Simulation summary

With PBE0-D3(BJ)/SMD//B3LYP-D4 with 12 explicit outer waters, we obtain for the aqueous equilibrium C10H14N2O8²⁻ ⇌ C10H13N2O8³⁻ + H⁺ (ligand, in any protonation state: ethylenediaminetetraacetate) (remark: the method's mean absolute error on like measurements is 1.6 log units) an acidity constant pK_a at 25 °C of 8.6.
With r2SCAN-D4/SMD//B3LYP-D4 with 12 explicit outer waters, we obtain for the aqueous deprotonation step [GeF4(OH)(H2O)]⁻ → [GeF4(OH)2]²⁻ + H⁺ (remark: the same calculation in ωB97M-V/SMD missed its lab check; the method's mean absolute error on like measurements is 2.6 log units) an acidity constant pK_a at 25 °C of 4.8.